{"formula": "gas-phase dissociative ionization e⁻ + GeMe(OMe)2 → GeMe(OMe)⁺ + OCH3 + 2 e⁻", "xc": "B2GP-PLYP-D3(BJ)//ωB97X-D3(BJ)", "remark": "not checked against measurements", "thermochemical reaction threshold ΔE(0 K) [eV]": 10.35}